A Zn atom (neighbours O at 1.90, 1.94, 1.98 and 2.11 Å; nearest metal Zn at 2.92 Å; 2.33 Å from the defect) at interstitial H (charge +1; as a hydroxyl; nearest metals Zn at 2.3 Å, Zn at 2.4 Å, Zn at 2.4 Å, Ga at 2.6 Å and Zn at 3.1 Å) in amorphous gallium-zinc oxide (1:5 Ga:Zn) was studied in r2SCAN (remark: such values missed their lab check; a learned potential made the glass; includes a lasting rearrangement of the glass), where its quadrupole coupling C_Q of ⁶⁷Zn equals 21.7 MHz and its field-gradient asymmetry η equals 0.76.

A Zn atom (bonded to 4 O; 3.31 Å from the defect) at interstitial H (charge +1; as a hydroxyl; nearest metals Ga at 2.5 Å, Zn at 2.5 Å, Zn at 2.8 Å, Ga at 3.0 Å and Zn at 3.3 Å) in amorphous gallium-zinc oxide (1:2 Ga:Zn) was studied in HSE06 on r2SCAN geometries (remark: such values missed their lab check; a learned potential made the glass; includes a lasting rearrangement of the glass), where its quadrupole coupling C_Q of ⁶⁷Zn equals -11.0 MHz.

Within LAK on r2SCAN geometries, a Zn atom (bonded to 3 O and 1 H; to 4 O without the defect; 1.68 Å from the defect) at an O vacancy with one H 4.0 Å away (charge -1; as H on metal; the missing O was bonded to 4 Zn; the metals nearest to the vacant site are In at 1.9 Å, Zn at 2.0 Å, Zn at 2.0 Å, Zn at 2.0 Å and In at 3.2 Å) in amorphous indium-zinc oxide (1:5 In:Zn) (remark: such values missed their lab check; a learned potential made the glass; it may ionize in a larger cell; metals trap two of the electrons, and in HSE06 such forms are almost never as stable as charge +1) is found to have a quadrupole coupling C_Q of ⁶⁷Zn of 13.3 MHz.

Within LAK on r2SCAN geometries, a Zn atom (neighbours O at 1.96, 1.99 and 1.99 Å; H at 1.65 Å; nearest metal Zn at 2.81 Å; 1.65 Å from the defect) at an O vacancy holding two H (charge +2; as one H on metal and a hydroxyl; the missing O was bonded to 1 Ga and 3 Zn; nearest metals Zn at 1.9 Å, Zn at 2.0 Å, Zn at 2.3 Å, Ga at 3.1 Å and Zn at 3.4 Å) in amorphous In-Ga-Zn-O (In:Ga:Zn = 2:1:3) (remark: such values missed their lab check; a learned potential made the glass; the sign means little, as η is near 1) is found to have a quadrupole coupling C_Q of ⁶⁷Zn of -9.6 MHz and a field-gradient asymmetry η of 0.99.

A Zn atom (neighbours O at 1.93, 1.93, 2.06 and 2.15 Å; nearest metal Ga at 3.09 Å; 2.27 Å from the defect) at an O vacancy (charge +2; the missing O was bonded to 3 Ga and 1 Zn; nearest metals Zn at 2.3 Å, Ga at 2.4 Å, Ga at 2.5 Å, Ga at 2.6 Å and Ga at 3.2 Å) in amorphous gallium-zinc oxide (5:1 Ga:Zn) was studied in HSE06 on r2SCAN geometries (remark: such values missed their lab check; a learned potential made the glass; includes a lasting rearrangement of the glass), where its quadrupole coupling C_Q of ⁶⁷Zn equals -27.4 MHz and its field-gradient asymmetry η equals 0.43.

Within HSE06 on r2SCAN geometries, a Zn atom (bonded to 4 O at 1.94 to 2.09 Å) in amorphous In-Ga-Zn-O (In:Ga:Zn = 1:2:1) (melt-quench model no. 5, without defects) (remark: such values missed their lab check; a learned potential made the glass) is found to have a quadrupole coupling C_Q of ⁶⁷Zn of -19.3 MHz.

A Zn atom (bonded to 4 O; 2.89 Å from the defect) at interstitial H (charge -1; as a hydroxyl; nearest metals Zn at 2.5 Å, Zn at 2.6 Å, Zn at 2.7 Å, Zn at 2.8 Å and Zn at 2.9 Å) in amorphous indium-zinc oxide (1:2 In:Zn) was studied in r2SCAN (remark: such values missed their lab check; a learned potential made the glass; it may ionize in a larger cell; metals trap two of the electrons, and in HSE06 such forms are almost never as stable as charge +1; includes a lasting rearrangement of the glass), where its quadrupole coupling C_Q of ⁶⁷Zn equals 23.0 MHz and its field-gradient asymmetry η equals 0.57.

A Zn atom (bonded to 4 O; 2.96 Å from the defect) at interstitial H (charge -1; as H on metal; nearest metals In at 1.8 Å, Ga at 2.4 Å, Ga at 2.9 Å, In at 2.9 Å and Zn at 3.0 Å) in amorphous In-Ga-Zn-O (In:Ga:Zn = 3:2:1) was studied in r2SCAN (remark: such values missed their lab check; a learned potential made the glass; usually not the lowest form at this charge), where its quadrupole coupling C_Q of ⁶⁷Zn equals 22.9 MHz and its field-gradient asymmetry η equals 0.67.

A Zn atom (bonded to 5 O; 2.47 Å from the defect) at interstitial H (charge +1; as a hydroxyl; nearest metals Zn at 2.5 Å, Zn at 2.5 Å, Zn at 2.5 Å, Zn at 2.6 Å and Zn at 2.8 Å) in amorphous In-Ga-Zn-O (In:Ga:Zn = 5:1:6) was studied in LAK on r2SCAN geometries (remark: such values missed their lab check; a learned potential made the glass; includes a lasting rearrangement of the glass), where its quadrupole coupling C_Q of ⁶⁷Zn equals 17.5 MHz.

A Zn atom (bonded to 4 O; 2.63 Å from the defect) at interstitial H (charge -1; as a hydroxyl; nearest metals Ga at 2.4 Å, Ga at 2.4 Å, Zn at 2.6 Å, Ga at 3.2 Å and Ga at 3.3 Å) in amorphous InGaZnO4 (cooled at 3 K/ps) was studied in LAK on r2SCAN geometries (remark: such values missed their lab check; a learned potential made the glass; it may ionize in a larger cell; metals trap two of the electrons, and in HSE06 such forms are almost never as stable as charge +1), where its quadrupole coupling C_Q of ⁶⁷Zn equals -17.3 MHz.

A Zn atom (neighbours O at 2.08, 2.09, 2.10 and 2.20 Å; H at 1.70 Å; nearest metal Zn at 2.82 Å; 1.7 Å from the defect) at interstitial H (charge -1; as H on metal; nearest metals Zn at 1.7 Å, Zn at 1.8 Å, Zn at 2.8 Å, Zn at 3.1 Å and In at 3.5 Å) in amorphous In-Zn oxide (In:Zn = 1:1) was studied in HSE06 on r2SCAN geometries (remark: such values missed their lab check; a learned potential made the glass; usually not the lowest form at this charge), where its quadrupole coupling C_Q of ⁶⁷Zn equals 9.4 MHz and its field-gradient asymmetry η equals 0.47.

A Zn atom (bonded to 4 O; 3.89 Å from the defect) at an O vacancy (charge +2; the missing O was bonded to 3 In and 1 Zn; nearest metals In at 2.3 Å, In at 2.5 Å, In at 2.6 Å, In at 2.8 Å and Zn at 2.9 Å) in amorphous indium-zinc oxide (2:1 In:Zn) was studied in HSE06 on r2SCAN geometries (remark: such values missed their lab check; a learned potential made the glass; includes a lasting rearrangement of the glass), where its quadrupole coupling C_Q of ⁶⁷Zn equals 46.6 MHz.

A Zn atom (bonded to 4 O; 3.68 Å from the defect) at an O vacancy holding two H (charge +2; as one H on metal and a hydroxyl; the missing O was bonded to 2 In and 2 Zn; nearest metals In at 1.9 Å, Zn at 2.1 Å, Zn at 2.2 Å, Ga at 3.1 Å and In at 3.2 Å) in amorphous In-Ga-Zn oxide (In:Ga:Zn = 1:1:4) was studied in r2SCAN (remark: such values missed their lab check; a learned potential made the glass), where its quadrupole coupling C_Q of ⁶⁷Zn equals 17.1 MHz and its field-gradient asymmetry η equals 0.86.

Within r2SCAN, a Zn atom (bonded to 4 O; 3.60 Å from the defect) at interstitial H (charge +1; as a hydroxyl; nearest metals Zn at 2.4 Å, Zn at 2.5 Å, In at 2.6 Å, In at 2.7 Å and In at 2.7 Å) in amorphous indium-zinc oxide (1:3 In:Zn) (remark: such values missed their lab check; a learned potential made the glass) is found to have a quadrupole coupling C_Q of ⁶⁷Zn of 20.0 MHz and a field-gradient asymmetry η of 0.43.

Within r2SCAN, a Zn atom (bonded to 4 O; 2.80 Å from the defect) at an O vacancy holding two H (charge +2; as one H on metal and a hydroxyl; the missing O was bonded to 1 In, 2 Ga and 1 Zn; nearest metals Ga at 1.8 Å, Ga at 2.3 Å, In at 2.4 Å, Zn at 2.8 Å and Ga at 3.4 Å) in amorphous In-Ga-Zn-O (In:Ga:Zn = 2:3:1) (remark: such values missed their lab check; a learned potential made the glass) is found to have a quadrupole coupling C_Q of ⁶⁷Zn of 37.2 MHz and a field-gradient asymmetry η of 0.74.

Within LAK on r2SCAN geometries, a Zn atom (bonded to 4 O; 3.73 Å from the defect) at an O vacancy (charge 0; the missing O was bonded to 1 Ga and 2 Zn; nearest metals Zn at 1.3 Å, Ga at 1.6 Å, Ga at 2.8 Å, Zn at 2.9 Å and Zn at 3.4 Å) in amorphous In-Ga-Zn oxide (In:Ga:Zn = 1:3:6) (remark: such values missed their lab check; a learned potential made the glass) is found to have a quadrupole coupling C_Q of ⁶⁷Zn of 32.6 MHz.

Within HSE06 on r2SCAN geometries, a Zn atom (bonded to 4 O at 1.90 to 2.06 Å) in amorphous gallium-zinc oxide (2:1 Ga:Zn) (melt-quench model no. 3, without defects) (remark: such values missed their lab check; a learned potential made the glass; the sign means little, as η is near 1) is found to have a quadrupole coupling C_Q of ⁶⁷Zn of -19.8 MHz.

A Zn atom (bonded to 4 O; 3.96 Å from the defect) at an O vacancy with one H 4.0 Å away (charge -1; as H on metal; the missing O was bonded to 2 In and 2 Zn; the metals nearest to the vacant site are In at 1.3 Å, In at 1.7 Å, In at 2.8 Å, Zn at 3.8 Å and Ga at 3.8 Å) in amorphous In-Ga-Zn oxide (In:Ga:Zn = 3:1:2) was studied in HSE06 on r2SCAN geometries (remark: such values missed their lab check; a learned potential made the glass; metals trap two of the electrons, and in HSE06 such forms are almost never as stable as charge +1), where its quadrupole coupling C_Q of ⁶⁷Zn equals 30.7 MHz.

A Zn atom (bonded to 4 O; 3.96 Å from the defect) at interstitial H (charge -1; as H on metal; nearest metals In at 1.8 Å, In at 1.9 Å, Zn at 2.7 Å, Zn at 3.4 Å and In at 3.4 Å) in amorphous In-Ga-Zn oxide (In:Ga:Zn = 5:1:3) was studied in HSE06 on r2SCAN geometries (remark: such values missed their lab check; a learned potential made the glass; usually not the lowest form at this charge; includes a lasting rearrangement of the glass), where its quadrupole coupling C_Q of ⁶⁷Zn equals 19.7 MHz.

A Zn atom (bonded to 4 O; 3.20 Å from the defect) at an O vacancy (charge +2; the missing O was bonded to 1 Ga and 3 Zn; nearest metals Zn at 2.2 Å, Zn at 2.3 Å, Zn at 2.3 Å, Ga at 2.7 Å and Zn at 3.2 Å) in amorphous In-Ga-Zn oxide (In:Ga:Zn = 1:1:2) was studied in r2SCAN (remark: such values missed their lab check; a learned potential made the glass), where its quadrupole coupling C_Q of ⁶⁷Zn equals -26.2 MHz and its field-gradient asymmetry η equals 0.45.

A Zn atom (bonded to 4 O; to 3 O without the defect; 3.19 Å from the defect) at an O vacancy (charge +2; the missing O was bonded to 2 Ga and 1 Zn; nearest metals Zn at 1.8 Å, Ga at 2.0 Å, Ga at 2.4 Å, Ga at 3.0 Å and Zn at 3.2 Å) in amorphous Ga-Zn oxide (Ga:Zn = 1:1) was studied in r2SCAN (remark: such values missed their lab check; a learned potential made the glass), where its quadrupole coupling C_Q of ⁶⁷Zn equals 22.6 MHz and its field-gradient asymmetry η equals 0.63.

A Zn atom (bonded to 4 O; 2.62 Å from the defect) at interstitial H (charge -1; as a hydroxyl; nearest metals In at 2.6 Å, Zn at 2.6 Å, Zn at 2.6 Å, In at 2.7 Å and In at 2.8 Å) in amorphous In-Ga-Zn-O (In:Ga:Zn = 2:1:2) was studied in HSE06 on r2SCAN geometries (remark: such values missed their lab check; a learned potential made the glass; it may ionize in a larger cell; metals trap two of the electrons, and in HSE06 such forms are almost never as stable as charge +1), where its quadrupole coupling C_Q of ⁶⁷Zn equals 27.8 MHz.